reaction Al(N(CH3)2)(dmap)* → Al(N(CH3)2)* + dmap* on Al-terminated NiAl(100), dmap: 1-dimethylamino-2-propoxide; RPBE//rev-vdW-DF2 (remark: only an estimate, as no saddle converged); ETS − EIS, with the adsorbed reactant as initial state 0.84 eV
amorphous In-Zn oxide (In:Zn = 1:5), O atom (of a hydroxyl; neighbours Zn at 2.04 Å (which has 4 O), Zn at 2.06 Å (4 O), In at 2.47 Å (6 O); H at 0.989 Å; 0.99 Å from the defect) at interstitial H (charge +1; as a hydroxyl; nearest metals Zn at 2.4 Å, Zn at 2.4 Å, Zn at 2.5 Å, In at 2.7 Å and Zn at 2.7 Å), 1 eV broadening, energy scale calibrated to ZnO's measured peak; LAK with a full core hole on r2SCAN geometries (remark: such values missed their lab check; a learned potential made the glass); O K-edge absorption onset at a cross section of 0.25 Mb 533.20 eV; center of gravity of the O K-edge absorption from 528 to 548 eV 539.50 eV; X-ray absorption peak energy Ep (O K edge, 1st of 3 peaks) 535.5 eV; O K-edge absorption peak energy (2nd of 3 peaks) 538.7 eV; O K-edge photoabsorption peak location (no. 3 of 3) 547.3 eV
single interstitial In atom in a-ZrB₂, relaxed from the largest voids, site-averaged; RPBE on r2SCAN geometries (remark: not checked against measurements; a learned potential made the glass); solution energy relative to bulk In 2.10 eV
second transition state in the aqueous oxidation of the Si-C bond of Si(OH)F2-CH3 (a cluster model of a low-k organosilicate) by H2O2 with F⁻, 3 further explicit waters, etchant at 1 mol/L, its parts already together, multistep oxidation; at this point: C-O forms, Si-C breaks, O-O breaks and H transfer; ωB97M-V/SMD//B3LYP-D4 (remark: probably too high, as this functional overestimates saddles with a long O-O bond); Wiberg bond index (WBI) for the Si-C bond to the departing group 0.52; IAO charge on the central Si atom 1.91 e; IAO partial charge of the leaving carbon atom -0.81 e
monoclinic gallium aluminum nitride (GaAl₇N₈) (space group Cm), substitutional Bi impurity at the Al site, atomically ordered alloy, substitution at the 4b Wyckoff site, 4 neighbouring N atoms, average site–N distance 1.89 Å; r2SCAN; m_loc(Bi), q = -1, PAW-sphere projection 0.34 μB
monoclinic HfO2 (space group P21/c), Y on Hf's site next to interstitial Li, charge -1, spin 1/2, about C1 symmetry, nucleus: Y with 7 O at 2.16 to 2.33 Å, part of the defect, 3.51 Å from the atom with the most spin; r2SCAN on HSE06 geometries (remark: hardly checked against measurements for such a metal; this charge is never the stable one; the isotropic part lacks core polarization); ⁸⁹Y isotropic hyperfine coupling constant 0.25 MHz; Y-89 axial HFCC b (A∥ = a_iso + 2b) -0.06 MHz
missing Si atom close to the Si₂N₂O/Si(001) heterointerface, 0.9 Å into the Si from interface 2, at a site bonded to 1 N + 1 O + 2 Si; TASK (remark: one site in one model; the carrier is trapped on other atoms nearby; a broken-symmetry spin state; the same calculation in HSE06 missed its lab check); (0/-1) charge transition level above the Si VBM 0.61 eV
Si–O bond cleavage by H₃PO₄ in the low-k organosilicate cluster model Si(CH₃)(OH)₂-OSiH₃ in aqueous solution, 4 additional explicit H₂O, etchant at 1 mol L⁻¹, associative reaction path; LC-ωPBE-D3(BJ)/SMD//B3LYP-D4 (remark: this method missed its lab check); ΔG of the reactant complex vs. separated reactants (25 °C) 21.6 kJ mol⁻¹; Gibbs free energy of the first transition state (Si-O bond formation) relative to the separated reactants at 25 °C 74.8 kJ mol⁻¹; Gibbs free energy of the intermediate (adduct) relative to the separated reactants at 25 °C 68.6 kJ mol⁻¹; Gibbs free energy of TS2 (Si–O bond cleavage with H transfer) relative to the separated reactants at 25 °C 74.9 kJ mol⁻¹; free energy of the product complex with respect to the isolated reactants at 25 °C 21.9 kJ mol⁻¹
low quartz (silica), substitutional Ge impurity at the Si site paired with a substitutional Sn impurity at the Si site, charge -1, spin 1/2, about C1 symmetry, nucleus: O with 1 Si at 1.59 Å and 1 Sn at 2.02 Å, 2.02 Å from the atom with the most spin; HSE06 (remark: a lower, rearranged state exists); smallest-magnitude principal value of the ¹⁷O hyperfine tensor -93.2 MHz; intermediate-magnitude principal value of the ¹⁷O hyperfine tensor -93.3 MHz; oxygen-17 hyperfine interaction tensor eigenvalue farthest from zero -168 MHz; core contribution to the ¹⁷O Fermi contact term 19.3 MHz
CH₃CH₂CH₃ on Ir(100); r2SCAN+rVV10//rev-vdW-DF2 (remark: the same calculation in rev-vdW-DF2 missed its lab check); adsorption energy, with more negative values meaning stronger binding -0.58 eV; formation energy with CH₄(g) and H₂(g) as reference states 0.93 eV
H₂O* → OH* + H* on EtCp-precovered Rh(111) (1.9 EtCp/nm²), surface cell area 1.57 nm²; harmonic transition-state theory on r2SCAN+rVV10//rev-vdW-DF2 (remark: the same calculation in rev-vdW-DF2 missed its lab check on clean surfaces' barriers; the slab's lower magnetic state isn't used); lg(k_fwd/s⁻¹) at 200 °C 5.5; lg(k_fwd/s⁻¹) at 300 °C 6.5; lg(k_fwd/s⁻¹) at 400 °C 7.2; log10 of the reverse reaction rate per site in s⁻¹ at unit coverages and 300 °C 5.3; log10 of the reactive sticking probability at 300 °C, assuming no blocking by the layer -3.6
amorphous In-Ga-Zn oxide (In:Ga:Zn = 1:1:4), Zn atom (bonded to 4 O at 1.91 to 2.06 Å), defect-free, quenched sample 5; r2SCAN with semicore states (remark: such values missed their lab check; a learned potential made the glass); electric quadrupole interaction constant C_Q(⁶⁷Zn) -22.2 MHz
N₂O* dissociation to N₂* and O* on Ru(0001) with 1.9 preadsorbed methylcyclopentadienyl groups per nm², surface cell area 1.59 nm²; rev-vdW-DF2 (remark: this method missed its lab check on clean surfaces' barriers); ETS − EIS, with the adsorbed reactant as initial state 0.17 eV; reverse barrier referenced to the products adsorbed separately 2.90 eV; apparent activation barrier, referenced to the gas-phase reactant -1.23 eV
substrate-free ZrO₂ film with a thickness of 3 cation layers, cut parallel to the (001) plane of the polar Pca21 crystal, polar axis along c, 1×2 supercell, 1 O²⁻ transferred from the negative to the positive surface per 53 Å²; LDA on r2SCAN+rVV10 geometries (remark: not checked against measurements; the bare film is only metastable; it may have no barrier to the lower form; only metastable); reaction energy per pair of charges placed on the surfaces, relative to the clean slab (negative if favourable) -1.907 eV
near-interface C_Si centre for SiO₂ on the polar faces of 4H-SiC, interface model 3, 4H-SiC(0001) Si face against SiO₂, interface 1, 3.2 Å into the 4H-SiC, 4 C nearest neighbours; TASK (remark: one site in one model; the same calculation in HSE06 missed its lab check); effective U for charge state 0 2.58 eV
rhombohedral LAO, substitutional N impurity at the O site, spin magnetic moments of 0 and 1 μB in charge states +3 and +2, respectively, metastable in charge state +2; HSE06 (remark: it has rearranged away from the named sites; one charge is never the lowest (negative U)); (3+/2+) charge transition level above the VBM 4.40 eV; (3+/2+) charge transition level below the CBM 1.07 eV
N vacancy with added H near the interface of Si₃N₄ on the polar faces of GaN, a-Si₃N₄/GaN(0001) Ga-face, interface 1, 1.5 Å into the a-Si₃N₄; HSE06 (remark: one site in one model; a metastable level; the glass itself may hold the carrier; the passivant doesn't stay bonded at the defect; the defect moves or rebonds away from this site; this method missed its lab check); Et − Ev (+1/0), GaN 0.91 eV
hydroxyl-covered (0001) face of alpha-Al₂O₃ with 15.3 bridged OH groups/nm², band of the bend of CH bonded to two C and Ru (the 2nd highest in wavenumber of 7 such; one mode per cell) at the reacting site after the step Ru(chd)(CO)3 → Ru(chd)(CO)2* + CO (chd = 1,3-cyclohexadiene), cell area 1.4 nm²; r2SCAN+rVV10 (remark: such values missed their lab check in r2SCAN+rVV10; the product may have lower forms); ω_harm 1358 cm-1
c-silicon, substitutional In impurity paired with a substitutional Se impurity, charge 0, spin 1/2, about C3v symmetry, nucleus: Si with 4 Si at 2.35 to 2.36 Å, 3.86 Å from the atom with the most spin, mean of 3 alike; DD-PBE0 on HSE06 geometries (remark: probably depends on the cell's size; the isotropic part lacks core polarization); Fermi-contact hyperfine coupling a for silicon-29 -12.3 MHz; ²⁹Si anisotropic hyperfine parameter b (with A∥ = a + 2b) -0.67 MHz
HZO (HfZrO₄) (space group P2₁), substitutional Pd impurity at the Zr site, chemically ordered alloy; r2SCAN (remark: this charge state isn't settled); palladium Bader net charge at a total defect charge of +4 1.56 e; palladium Bader net charge at a total defect charge of -2 0.94 e
fivefold-coordinated site on GaF₃(011̄2), reaction Ga(CO)2* + 3 F* → Ga vacancy + GaF3(CO)2(g) at a top Ga atom (originally bonded to 5 F), 2.01 nm² surface cell; r2SCAN+rVV10 (remark: not checked against measurements; a state may be metastable); desorption energy (E_des) of the etch product 3.17 eV
outward P diffusion step at the CoSi₂(110) surface terminated by Co and Si, 1.2 P atoms/nm², from the lowest-energy site at a depth of 2.15–4.3 Å to the lowest-energy site within 2.15 Å below the surface; rev-vdW-DF2 (remark: not checked against measurements; the saddle leads to a state with a displaced host atom; not the effective barrier, as the route passes a lower minimum that would trap the atom); transition-state energy relative to the initial state, excluding zero-point energy 0.19 eV
rutile titanium dioxide, substitutional Cu impurity at the Ti site, total magnetic moment 2 μB for q = -1 and 1 μB for q = -2; HISS (remark: depends on the cell's size; the host also self-traps holes; such values missed their lab check); vertical photoluminescence energy for hole capture at charge -2 0.16 eV; vertical photoionization energy for hole emission from charge state -1 2.06 eV
bare tetragonal SrTiO3(001), TiO2-ended, ordered monolayer of the phosphonic acid C12H27O3P (R-PO(OH)2 → RPO3H* + H*, R = dodecyl, H* on a surface anion), coverage 2.2 molecules nm⁻², 2 per surface cell; r2SCAN+rVV10 on rev-vdW-DF2 geometries (remark: this kind of calculation missed its lab check; such changes were mostly too negative); work function shift relative to the uncoated surface, from the vacuum potential step in the absence of band bending -0.62 eV
gaseous PdOBr, name: bromooxopalladium; G0W0@ωB97X-D3(BJ)//ωB97X-D3(BJ) (remark: not checked against measurements); binding energy of occupied level 7, counted from the highest, with levels of like energy grouped 12.8 eV; binding energy of occupied level 8, counted from the highest, with levels of like energy grouped 13.3 eV; binding energy of occupied level 9, counted from the highest, with levels of like energy grouped 13.5 eV; binding energy of occupied level 10, counted from the highest, with levels of like energy grouped 14.8 eV; binding energy of occupied level 11, counted from the highest, with levels of like energy grouped 16.0 eV; binding energy of occupied level 12, counted from the highest, with levels of like energy grouped 16.7 eV
amorphous oxide of Ga and Zn in the atomic ratio 1:1, O atom (bonded to 1 Ga and 3 Zn at 1.84 to 2.10 Å), melt-quench model no. 8, without defects; r2SCAN with semicore states (remark: such values missed their lab check; a learned potential made the glass); C_Q (e²qQ/h) of ¹⁷O -3.16 MHz
h-boron nitride (space group P6₃/mmc), vacancy on the B sublattice, total magnetic moment 2 μB for q = -1 and 1 μB for q = -2; HISS (remark: this method missed its lab check); (-/2-) charge transition level above the VBM 4.47 eV; (-/2-) charge transition level below the CBM 1.79 eV
H-terminated 4H-SiC(0001) (one H per surface Si atom), band of the antisymmetric C-H stretch of CH3 bonded to N (the 3rd highest in wavenumber of 3 such; 6 modes per cell) at the reacting site after the step Si-H* + Hf(NMe2)4 → Si-Hf(NMe2)3* + HNMe2, cell area 1.0 nm²; PBEsol (remark: the product may have lower forms); ω_harm (intensity-weighted mean) 2915 cm-1
germanium (100)-(2×1) surface whose dimers each carry one SH and one H, with SH always on the same side of the row, etch step (*Ge)2(*GeH)Ge(SH) + HF(g) → (*Ge)2(*GeH)GeF + H2S(g) (HF replacing SH), at the Ge that loses its 2.27 Å bond, starting from S at 2.27 Å and Ge at 2.45, 2.46, 2.51 Å, 1.28 nm² surface cell; rev-vdW-DF2//r2SCAN+rVV10 (remark: r2SCAN+rVV10 missed its lab check on barriers); activation energy from the adsorbed state 1.03 eV; energy of the transition state with respect to the infinitely separated reactants 0.58 eV; transition-state energy relative to the adsorbed products 0.65 eV
saddle point for the gas-phase MoO(NH₂)₂Cl₂ + NH₃ → MoO(NH₂)₃Cl + HCl protonolysis reaction, step 1 of 2 on the singlet surface; ωB97X-D3(BJ); modulus of the imaginary frequency ω‡ 133 cm-1; sum of Hirshfeld charges on the atoms of the first reactant -0.20 e
Cl_O defect in a-Ga-Zn-O (Ga/Zn = 5/1), mean over sites, EF = E_CBM, vs. ½Cl₂ and ½O₂; DD-PBE0 (remark: a learned potential made the glass; not checked against measurements); formation energy of the defect in the +1 charge state 3.73 eV; formation energy of the defect in the -1 charge state 2.70 eV
the reaction CNH* → CN* + H* on Si-terminated IrSi(011) (axes b < a < c) precovered with 15.3 Si per nm², 1.57 nm² cell; rev-vdW-DF2 (remark: this method missed its lab check on clean surfaces' barriers; the surface itself rearranges; an adsorbed state may be short-lived; the barrier may be far too high, as the path may not begin at the reactant's lowest pose; the layer is metastable); ETS − EIS, with the adsorbed reactant as initial state 1.09 eV